Simulation summary

Calculations on Lu<sub>3</sub>AlO<sub>6</sub> (space group R-3, No. 148) with r2SCAN+rVV10, averaged at 300 K yield an average hole effective mass of 2.90 m_0.

Calculations on hexagonal SrNiO<sub>3</sub> (space group P6<sub>3</sub>/mmc, No. 194) with r2SCAN+U+rVV10, without spin-orbit coupling, averaged at 300 K, over all directions yield an average hole effective mass of 1.92 m_0.

Calculations on Ca<sub>2</sub>SnO<sub>4</sub> (space group Pbam, No. 55) with r2SCAN+rVV10, averaged at 300 K yield an average hole effective mass of 2.89 m_0.

With r2SCAN+rVV10, averaged at 300 K, we obtain for CuAlTe2 (space group I-42d) an average hole effective mass of 0.56 m_0.